Computed values

Calculations on Ti3B4O6N4 (P312, #149) with DFT (r2SCAN) yield a heat of formation of -2.31 eV atom⁻¹.